Computed values

At the HSE06 level, MgZn4S3Te2 in Imm2 (-1% uniaxial strain along [100]) shows a calculated band gap of 1.88 eV.

According to LAK, Ti4Pt4SnSi3 (titanium platinum tin silicide) in P-43m has a calculated band gap of 1.12 eV.

According to HSE06, the Lu-Ag-Al compound Lu3Ag2Al in P-3m1 has a calculated band gap of 0.00 eV.

At the HSE06 level, Al2AsIn2Sb3 in P-4m2 shows a calculated band gap of 0.97 eV.

At the PBEsol level, the Ti-Ir-Ga compound Ti2Ir3Ga in P4/mmm shows a calculated band gap of 0.00 eV.

According to LDA, PtSSe7Zr3 in P3m1 has a calculated band gap of 0.00 eV.

At the HSEsol level, O4SiZn2 in I-42m (P = 3 GPa) shows a calculated band gap of 4.56 eV. Experimentally, O4SiZn2 (willemite, R-3) at ambient pressure has a band gap of 5.4 eV.

According to PBEsol+DMFT, the Sr-Ni-Cu compound SrNiCu2 in R-3m has a calculated band gap of 0.00 eV.

At the optB86b-vdW level, LuTaO4 (lutetium tantalum oxide) in P2/c shows a calculated band gap of 4.37 eV.

According to MS2, TaNbMoNi in F-43m has a calculated band gap of 0.00 eV.

At the HSE06 level, Mg2V2O7 in P-1 (-1% biaxial strain in the (010) plane) shows a calculated band gap of 4.30 eV.

At the HSE12s level, Y2NiP (yttrium nickel phosphide) in Amm2 shows a calculated band gap of 0.00 eV.